{"formula": "SiH₂ on partially silylated alpha-cristobalite SiO₂(101) with 2.4 OSiMe3 and 2.4 OH per nm²", "case": "coverage 0.61 per nm², reacted: SiCH5 (with CH3 from the surface, on Si)", "xc": "ωB97M-V//r2SCAN+rVV10", "remark": "not checked against measurements; one of several forms of this termination; other products may be lower", "energy of reactive adsorption from the gas phase, negative for exothermic adsorption [eV]": -2.42}
{"formula": "antiperovskite Sc₃PbB", "case": "r2SCAN structure", "xc": "HSE06 + Boltzmann transport with a constant mean free path", "remark": "the same calculation in r2SCAN missed its lab check; the mean Hall coefficient's sign depends on the scattering that is assumed", "ordinary R_H (295 K, B → 0) [×10⁻¹⁰ m³/C]": -1.74}
{"formula": "CH4 adsorbed on Si-terminated MnP-type RhSi(011) (axes b < a < c)", "xc": "detailed balance with unit sticking on r2SCAN+rVV10//rev-vdW-DF2", "remark": "the same calculation in rev-vdW-DF2 missed its lab check on binding energies", "log10 of the desorption rate constant in s⁻¹ at 200 °C": 11.0, "log10 of the desorption rate constant in s⁻¹ at 300 °C": 11.1, "log10 of the desorption rate constant in s⁻¹ at 400 °C": 11.2}
{"formula": "amorphous Ga-Zn oxide (Ga:Zn = 5:1)", "case": "Ga atom (neighbours O at 1.90, 1.91, 1.91, 1.97 and 2.01 Å; nearest metal Ga at 2.84 Å; 5.17 Å from the defect) at an O vacancy (charge +1; the missing O was bonded to 3 Ga; nearest metals Ga at 1.9 Å, Ga at 2.1 Å, Ga at 2.4 Å, Ga at 2.4 Å and Ga at 3.2 Å)", "xc": "r²SCAN", "remark": "not checked against measurements; a learned potential made the glass; this method's Ga and In couplings were 30 to 70% too small in two measured radicals; the isotropic part lacks core polarization; this form is never the stable one in HSE06", "A_iso(⁶⁹Ga) [MHz]": 38.4, "smallest-magnitude ⁶⁹Ga A-tensor principal value [MHz]": 35.7, "⁶⁹Ga hyperfine tensor eigenvalue of second-largest magnitude [MHz]": 36.3, "principal ⁶⁹Ga HFCC (largest in magnitude) [MHz]": 43.2}
{"formula": "underdense amorphous InGaZnO₄ of density 4.75 g/cm³", "case": "Ga atom (bonded to 4 O at 1.81 to 1.91 Å), defect-free, quenched sample 3", "xc": "r²SCAN", "remark": "such values missed their lab check; a learned potential made the glass", "C_Q (e²qQ/h) of ⁷¹Ga [MHz]": 23.8, "quadrupolar asymmetry": 0.47}
{"formula": "bixbyite In₂O₃", "case": "interstitial O, charge 0", "xc": "r²SCAN", "Bader effective charge of an individual O atom at a distance of 0.0 Å from the defect center [e]": -0.69, "Bader effective charge of an individual O atom at a distance of 1.5 Å from the defect center [e]": -0.74, "Bader effective charge of an individual In atom at a distance of 2.1 Å from the defect center [e]": 1.94, "Bader effective charge of an individual In atom at a distance of 2.2 Å from the defect center [e]": 1.98, "Bader effective charge of an individual O atom at a distance of 2.7 Å from the defect center [e]": -1.28, "O Bader charge averaged over 3 atoms located 2.8 Å from the center of the defect [e]": -1.28}
{"formula": "amorphous indium gallium zinc oxide with an atomic ratio of In:Ga:Zn = 1:1:2", "case": "Zn atom (bonded to 3 O at 1.85 to 1.93 Å), defect-free, quenched sample 1", "xc": "LAK on r2SCAN geometries", "remark": "such values missed their lab check; a learned potential made the glass", "electric quadrupole interaction constant C_Q(⁶⁷Zn) [MHz]": 52.6}
{"formula": "SiCl adlayer on the Si-terminated NbSi₂ (10-12) facet", "case": "1.53 nm² cell", "xc": "optB88-vdW//rev-vdW-DF2", "remark": "not checked against measurements; the surface itself rearranges", "adlayer energy of formation normalized per adsorbate, 5.2 adsorbates per nm², reference gases SiH₄, HCl and H₂ [eV]": -1.49, "adlayer energy of formation normalized per adsorbate, 6.5 adsorbates per nm², reference gases SiH₄, HCl and H₂ [eV]": -1.37, "adlayer energy of formation normalized per adsorbate, 10.4 adsorbates per nm², reference gases SiH₄, HCl and H₂ [eV]": -0.99}
{"formula": "missing oxygen atom in amorphous In-Ga-Zn oxide with In, Ga and Zn in the atomic ratio 2:1:3", "case": "162-atom sample no. 5", "xc": "HISS + transition-state theory with r2SCAN prefactors", "remark": "a learned potential made the glass; not checked against measurements", "log D (base 10, D in cm²/s) at 100 °C with E_F pinned at the CBM and trapping in the 0 charge state": -21.7, "log D (base 10, D in cm²/s) at 200 °C with E_F pinned at the CBM and trapping in the 0 charge state": -17.6, "log D (base 10, D in cm²/s) at 300 °C with E_F pinned at the CBM and trapping in the 0 charge state": -15.0, "log D (base 10, D in cm²/s) at 400 °C with E_F pinned at the CBM and trapping in the 0 charge state": -13.1}
{"formula": "free-standing (001) slab of polar orthorhombic (Pca21) ZrO₂ with 4 cation layers", "case": "polar axis c, 1×2 cell, with 1 × (O²⁻ added on the positive face and O²⁻ taken off on the negative face) per 53 Å² cell", "xc": "r2SCAN+rVV10", "remark": "not checked against measurements; it may have no barrier to the lower form; rough, as the bare film leaves this phase; only metastable", "energy change ΔE on adding charges to the faces of the bare film, per pair (negative if exothermic) [eV]": 2.532}
{"formula": "gas-phase reaction ZnH(OtBu) → Zn(OtBu) + H", "xc": "r2SCAN-D4//PBE0-D3(BJ)", "bond strength as the dissociation enthalpy at T = 298 K [kJ/mol]": 331.1}
{"formula": "Sc solute at the Cu Σ5(210)[001] STGB (fcc)", "case": "substituting for Cu, 1.17 solute atoms per nm²", "xc": "r2SCAN + Landauer transport", "remark": "this method missed its lab check on pure metals' clean boundaries; the solute changed the boundary's structure; may not be converged", "ΔRA relative to the clean boundary [fΩ m²]": 0.084, "area-normalized resistance [fΩ m²]": 0.225, "average electron reflection coefficient [%]": 20.7, "area-normalized Landauer conductance [×10¹⁵ S/m²]": 0.9182}
{"formula": "elementary step CH₃CO* → CH₃C* + O* at the Ni/Si-terminated (111) surface of NiSi", "xc": "harmonic transition-state theory on RPBE//rev-vdW-DF2", "log10 of the forward rate coefficient in s⁻¹ at 200 °C": 5.0, "log10 of the forward rate coefficient in s⁻¹ at 300 °C": 6.4, "log10 of the forward rate coefficient in s⁻¹ at 400 °C": 7.4, "log10(k_rev/s⁻¹) at 300 °C, per site at unit coverages": 0.1}
{"formula": "near-interfacial regular In-O bond in model 2 of the amorphous SiO₂/InGaZnO₄ stack, both layers being amorphous", "case": "0.2 Å into the amorphous SiO2 from interface 2, total charge 0, reaction: In-O + H2O → In-OH + H-O", "xc": "r2SCAN+rVV10 + transition-state theory with a kT/h prefactor", "remark": "one path at one site in one model; the bonds that change differ from those named; the reactants have a lower arrangement; not checked against measurements", "log10(k_f/s⁻¹) with zero-point energy correction at 125 °C": 4.0, "log10(k_f/s⁻¹) with zero-point energy correction at 400 °C": 7.9}
{"formula": "adsorbed H₂ on Mo(111)", "xc": "rev-vdW-DF2", "remark": "this method missed its lab check on binding energies", "harmonic Gibbs free energy of adsorption at 10 Pa and 200 °C [eV]": 0.72, "harmonic Gibbs free energy of adsorption at 10 Pa and 300 °C [eV]": 0.91, "harmonic Gibbs free energy of adsorption at 10 Pa and 400 °C [eV]": 1.11}
{"formula": "gaseous TiFCl2", "case": "name: dichlorofluorotitanium", "xc": "ωB97M-V without VV10//ωB97X-D3(BJ)", "remark": "not checked against measurements", "static electronic polarizability (α_xx + α_yy + α_zz)/3 [Å^3]": 9.08}
{"formula": "the reaction SiCl3N(CH3)2* → N(CH3)2* + SiCl3* on Si-terminated C54-TiSi2(111)", "xc": "optB88-vdW//rev-vdW-DF2", "remark": "the same calculation in rev-vdW-DF2 missed its lab check; only an estimate, as no saddle converged", "energy barrier for the surface reaction from the adsorbed initial state [eV]": 1.30, "transition-state energy relative to the gas-phase reactant [eV]": 0.51}
{"formula": "the gas-phase reaction B(NEt2)3 + H2S → B(NEt2)2(SH) + HNEt2", "xc": "transition-state theory on r2SCAN-D4//PBE0-D3(BJ)", "remark": "not checked against measurements; the barrier from the reactants' complex may be much higher", "base-10 logarithm of the per-molecule reaction rate in s⁻¹ at 200 °C and p(co-reactant) = 100 Pa": -5.7, "base-10 logarithm of the per-molecule reaction rate in s⁻¹ at 300 °C and p(co-reactant) = 100 Pa": -4.3, "base-10 logarithm of the per-molecule reaction rate in s⁻¹ at 400 °C and p(co-reactant) = 100 Pa": -3.2}
{"formula": "vacancy-compensated Ba-doped Pca2₁ ZrO₂, Ba on 3.12% of cation sites and vacancies on 1.56% of O sites", "case": "(111) film at 0% biaxial strain, one quasi-random Zr31BaO63 cell, uniform polarization reversal with oxygen crossing the cation planes, through Pbcm", "xc": "r²SCAN", "remark": "the same calculation in r2SCAN+rVV10 missed its lab check; real films switch at far lower fields", "intrinsic switching field from the maximum slope of the energy path, forward [MV/cm]": 16.0, "E_c,int from the path's maximum slope, backward direction [MV/cm]": 14.8}
{"formula": "H at the (11-22)[1-100] symmetric tilt grain boundary in hcp Ru", "case": "one solute atom per 0.95 nm²", "xc": "GGA-PBEsol", "remark": "the same calculation in r2SCAN missed its lab check", "minimum segregation energy over all sites, relative to an interstitial site in bulk Ru (negative if bound) [eV]": -0.13}
{"formula": "isolated neutral S–Lu atom pair", "case": "lowest electronic state found, relative to the separate atoms", "xc": "scalar-relativistic Hartree-Fock", "remark": "not checked against measurements", "V(r = 0.6 Å) [eV]": 859.5, "V(r = 0.7 Å) [eV]": 505.1, "V(r = 0.8 Å) [eV]": 314.5, "V(r = 0.9 Å) [eV]": 198.8, "V(r = 1 Å) [eV]": 126.3, "V(r = 1.1 Å) [eV]": 81.60}
{"formula": "single Ag atom on a pristine 2D GaS sheet, one monolayer thick and freestanding", "case": "where it lands, in a periodic sheet of 64 atoms", "xc": "HSE06+rVV10 on r2SCAN+rVV10 geometries", "HOMO energy relative to the vacuum level on the atom's side [eV]": -4.25, "E_LUMO − E_vac (atom side) [eV]": -3.59}
{"formula": "perovskite PbSnO3", "case": "stress-free, space group R3c, pseudocubic axes a ≤ b ≤ c", "xc": "DFT-LDA", "remark": "not checked against measurements", "site-averaged Sn polar displacement δ_a [angstrom]": 0.086, "average Sn polar off-centering along b [angstrom]": 0.086, "average polar displacement of Sn along c [angstrom]": 0.086}
{"formula": "amorphous indium gallium zinc oxide with an atomic ratio of In:Ga:Zn = 4:1:1", "case": "In atom (bonded to 6 O; 3.34 Å from the defect) at an O vacancy (charge +2; the missing O was bonded to 3 In and 1 Ga; nearest metals Ga at 1.6 Å, In at 2.1 Å, In at 2.5 Å, In at 2.8 Å and In at 3.3 Å)", "xc": "r²SCAN", "remark": "not checked against measurements; a learned potential made the glass; without the cell's charged background, about 0.2 eV higher per unit of positive charge; with the core hole its sign may differ", "initial-state In 1s core-level binding energy shift relative to the In average in the defect-free film [eV]": -0.03, "initial-state indium 1s core-electron binding energy minus that of the same atom without the defect [eV]": -0.18}